| Crystal | Space group | Case | Theory | Remark | Highest optical phonon frequency at Γ [cm^-1] |
|---|---|---|---|---|---|
| Mo3AlGa2Sb3 (molybdenum aluminum gallium antimonide) | Fmm2 | under biaxial strain of -2.4% in the (100) plane | PBEsol | without LO-TO splitting | 353 |
| PtNiGeSi | Pmm2 | - | HSEsol | without LO-TO splitting | 414 |
| NbRh3Ge2 (niobium rhodium germanide) | P4/mmm | - | HSE06 | without LO-TO splitting | 224 |
| TeAsF | P3m1 | - | LDA | without LO-TO splitting | 259 |